cubic TiN (titanium nitride) [Fm-3m, No. 225] (tensile axis ∥ [110], all other σij = 0) was studied in RPBE (remark: not checked against measurements; in r2SCAN an instability sets in before the peak), where its engineering tensile strain at peak stress equals 32.5 %.